Computed values

Sc2Be15Si2 (space group R-3m) / r2SCAN / density: 2.49 g/cc / formation energy with respect to competing phases: 83 meV per atom / cohesion energy: 4.06 eV atom⁻¹ / DOS(E_F): 0.19 per eV per atom
orthorhombic MnNiRh2Ga2 (space group Immm, No. 71) / r2SCAN / density: 9.61 g/cc / formation energy with respect to competing phases: 33 meV per atom / cohesion energy: 4.66 eV atom⁻¹ / DOS(E_F): 0.33 per eV per atom
tetragonal SnGe6Si (space group P-42m, No. 111) / r²SCAN+rVV10 / density: 5.12 g/cc / formation energy with respect to competing phases: 43 meV per atom / cohesion energy: 4.04 eV atom⁻¹
tetragonal Ta9S (space group P4/mmm, No. 123) / r²SCAN+D4 / density: 15.84 g/cc / formation energy with respect to competing phases: 175 meV per atom / DOS(E_F): 0.94 per eV per atom
monoclinic LiCuSi2B12 (space group Pc, No. 7) / r2SCAN / density: 3.01 g/cc / cohesion energy: 5.67 eV atom⁻¹
cubic Zr3Ni3Sb4 (space group I-43d, No. 220) / r²SCAN+rVV10 / density: 8.36 g/cc / formation energy with respect to competing phases: -5 meV per atom / cohesion energy: 5.12 eV atom⁻¹
Fe3Co2Ge3 (space group P63/mcm) / r2SCAN / density: 8.49 g/cc / formation energy with respect to competing phases: 183 meV per atom / cohesion energy: 4.32 eV atom⁻¹ / DOS(E_F): 0.58 per eV per atom
monoclinic AgCd2InS4 (space group Cm, No. 8) / r²SCAN+rVV10 / density: 4.85 g/cc / formation energy with respect to competing phases: 27 meV per atom / cohesion energy: 3.24 eV atom⁻¹
Fe13Ir3 (space group P4/mmm) / r2SCAN / density: 10.85 g/cc / formation energy with respect to competing phases: -3 meV per atom / cohesion energy: 5.26 eV atom⁻¹ / DOS(E_F): 0.42 per eV per atom
tetragonal HgZn3Te4 (space group I-42m, No. 121) / r²SCAN+rVV10 / density: 6.36 g/cc / formation energy with respect to competing phases: 5 meV per atom / cohesion energy: 2.41 eV atom⁻¹
rhombohedral NiIr3Pt3Au3 (space group R-3m, No. 166) / r2SCAN / density: 19.72 g/cc / formation energy with respect to competing phases: 194 meV per atom / cohesion energy: 5.18 eV atom⁻¹ / DOS(E_F): 0.82 per eV per atom
Co2Pt3 (space group I4/mmm) / r2SCAN / density: 16.98 g/cc / formation energy with respect to competing phases: 3 meV per atom / cohesion energy: 5.44 eV atom⁻¹ / DOS(E_F): 0.68 per eV per atom